Cu single atom on a free-standing 1H-MoS₂ monolayer with a single O-for-S substitution in the top S layer, relaxed adsorption geometry, approach from above
functional: r2SCAN+rVV10
remark: this method missed its lab check
Δz from the sheet mid-plane (positive upward): 2.61 Å

otherwise clean Si(001)-2×1, band of the Si-H stretch of SiH bonded to three Si (one mode per cell) at the reacting site before the step H* + H* → H2(g) (at neighbouring atoms of two dimers in one row (Si-H and Ge-H)), 2.4 nm² cell
functional: rev-vdW-DF2
d_avg of the bonds involved in the stretching mode: 1.505 Å

Ni adatom defect in free-standing monolayer h-BN
functional: rev-vdW-DF2
remark: the conduction band edge is a weakly bound state; such values missed their lab check
(0/1+) donor level below the conduction band: 4.11 eV
(1-/0) acceptor level below the conduction band: 0.51 eV

gaseous Co(CO)2(NO)(OH2), name: aquadicarbonyl(nitrosyl)cobalt
functional: ωB97M-V without VV10//ωB97X-D3(BJ)
remark: spin-contaminated
μ_tot: 4.07 D

bare Mo(110) surface relative to amorphous SiO₂ with 4.1 OH nm⁻², initial uptake of Mo(CO)6 after the inhibitor butylamine (100 Pa; a layer with a one-molecule gap in each cell wherever it stays), precursor pressure of 10 Pa
functional: transition-state theory on optB88-vdW//r2SCAN+rVV10 (no better than guessing on published processes)
remark: r2SCAN+rVV10 missed its lab check on sticking probabilities; first steps on ideal surfaces, not a film's selectivity; one patch of a glass that a learned potential made; the slab has a lower form; this approach missed its lab check on selectivity
log10 of the uptake rate ratio of Mo(110) to SiO₂ at 150 °C: -12.7

third transition state in the aqueous oxidation of the Ga-P bond of Ga(OH)2(H2O)-PH2 (a cluster model of GaP) by HO2⁻, 3 further explicit waters, etchant at 1 mol/L, multistep oxidation; at this point: Ga-O forms, Ga-P breaks and 2 H transfers
functional: B3LYP-D4/C-PCM
gallium–phosphorus separation along the bond to the leaving group: 2.588 Å
absolute value of the imaginary frequency: 523 1/cm
d(Ga–O) of the forming bond: 1.986 Å
entering group–reaction centre–leaving group angle: 85 °

gas-phase dissociative ionization e⁻ + CoCp(OH2) → CoCp + H2O⁺ + 2 e⁻
functional: ωB97M-V//ωB97X-D3(BJ)
remark: not checked against measurements
thermochemical threshold at 0 K: 13.28 eV

alpha-quartz SiO₂ (P3₂21), O-C pair (Oᵢ–C_Si), charge +1, spin 1/2, about C1 symmetry, nucleus: Si with 4 O at 1.61 to 1.62 Å, 2.97 Å from the atom with the most spin
functional: r2SCAN on HSE06 geometries
N↑ − N↓ in the atom's Voronoi cell: 0.000 electrons

adsorbate-free anatase TiO₂(101), ordered monolayer of the phosphonic acid C4H11O3P (R-PO(OH)2 → RPO3H* + H*, R = butyl, H* on a surface anion), molecules packed at 3.45 per nm², 2 to a cell
functional: r2SCAN+rVV10 on rev-vdW-DF2 geometries
remark: this kind of calculation missed its lab check; such changes were mostly too negative
work function change upon coating (vacuum level shift, no band bending): -1.39 eV

process H₂O₂ + Si(OH)(AsH₂)(SiH₃)₂ → H₂O + Si(OH)(AsH₂)(SiH₃)(OSiH₃) in the aqueous phase, undissociated species, c = 1 mol/L, pure H2O as implicit solvent only
functional: r2SCAN-D4/SMD//B3LYP-D4
remark: checked against only a few measurements
ΔG_rxn at 25 °C: -509.8 kJ/mol

the reaction PtCl(CO)2* → PtCl(CO)* + CO* on Si-terminated PtSi(011) (axes b < a < c)
functional: harmonic transition-state theory on r2SCAN+rVV10//rev-vdW-DF2
remark: the same calculation in rev-vdW-DF2 missed its lab check on barriers; a bond is so stretched that an adsorbate may be little more than its pieces; the barrier may be too low, as DFT didn't follow the whole path
log10 of the forward rate coefficient in s⁻¹ at 200 °C: 7.7
log10 of the forward rate coefficient in s⁻¹ at 300 °C: 8.7
log10 of the forward rate coefficient in s⁻¹ at 400 °C: 9.4

H-loss channel forming CHFBr⁻ in DEA to gaseous CH₂FBr
functional: B2GP-PLYP-D3(BJ)//ωB97X-D3(BJ)
remark: not checked against measurements
thermochemical threshold at 0 K: 2.86 eV

a free-standing (011) film of 8 cation layers cut from polar orthorhombic (Pca21) ZrO2, polar axis c, in-plane lattice relaxed, with areas as cut, bare, faces named by its polarization as cut
functional: LDA on r2SCAN+rVV10 geometries
remark: not checked against measurements
relative energy of the parent bulk polymorph, referenced to bulk monoclinic P21/c: 40.1 meV per cation

a-HfO₂ with a surface OH coverage of 6.7 per nm², reaction O-H* + HfCp(NMe2)3 → O-Hf(C5H5)(NMe2)2* + HNMe2 (HfCp(NMe2)3 = (cyclopentadienyl)tris(dimethylamido)hafnium) at a full inhibitor layer of iodoethane (bound by EtI → C2H5* + I*; 1.7 per nm²), 1.19 nm² supercell, gas pressure 10 Pa
functional: transition-state theory on ωB97M-V//r2SCAN+rVV10
remark: not checked against measurements; from a constrained structure, not a true saddle; one patch of a glass that a learned potential made; with estimated vibrations
activation energy of the reaction from the adsorbed state, from the local Arrhenius slope at 250 °C: 0.69 eV
log10 of the forward rate constant from the adsorbed state (s⁻¹) at 250 °C: 1.5
log10 γ (γ = reaction probability per collision) at 250 °C: -7.9

Al-terminated θ-CuAl₂(001) with subsurface interstitial O, 7 O adatoms per cell (9.6 nm⁻²), the most weakly bound one moved to its preferred subsurface site no deeper than 2.15 Å while the rest remain adsorbed
functional: rev-vdW-DF2
remark: this method missed its lab check on pure metals; the layer reconstructs the surface, and other reconstructions may be lower; a host atom moved far off its site
E_rel with respect to O_ads: -0.02 eV

adsorbed acetylacetonato complex IrO(acac) on Ir(211), acac: acetylacetonate
functional: RPBE//rev-vdW-DF2
remark: the same calculation in rev-vdW-DF2 missed its lab check
reaction energy to form it from solid iridium and gaseous CH₄, H₂O and H₂: 6.65 eV